Calculated properties

compound  functional  remark  E$_{seg}$ relative to the most stable bulk Au site (negative = bound) [eV]
N diffusion along the Σ11 symmetric tilt grain boundary of fcc Au with boundary plane (113) and tilt axis [1$\bar{1}$0]  RPBE  the same calculation in r2SCAN missed its lab check  -0.26